DFT results

Compound & Space group & System & experiment & Method & Remark & Result \\
\hline
GaInAl2N4 & P4/mmm & at 8 GPa & - & DFT (PBEsol) & doubtful & hole eff. mass (directional harmonic avg.) 0.478 m_0 \\
Sb2Se2Te & - & atomically thin sheet & - & PBE+D3(BJ) & - & hole eff. mass (directional harmonic avg.) 0.458 m_0 \\
calcium zinc nitride (Ca2ZnN2) & I4/mmm, no. 139 & (001)-plane biaxial strain: +2.4% & - & DFT (PBE) & - & hole eff. mass (directional harmonic avg.) 0.803 m_0; strain energy 8.066 meV atom⁻¹; mean in-plane normal stress in the tension-positive convention 3.372 GPa \\
titanium oxide (TiO2) & Fd-3m, no. 227 & - & TiO2 (anatase, I41/amd): hole mass 0.8 m_e (298 K) & DFT (PBE) & doubtful & hole eff. mass (directional harmonic avg.) 1.315 m_0 \\